a freestanding (100)-oriented HfO2 thin film 6 cation layers thick, cut from the ferroelectric orthorhombic Pca2_1 phase (biaxially strained by +3%, bare surfaces, polar axis [001]) was studied in one-shot HSE06 on r2SCAN+rVV10 orbitals and geometries (remark: not checked against measurements), where its energy of the equally strained parent crystal relative to the unstrained bulk monoclinic (P21/c) phase equals 154.3 meV per cation.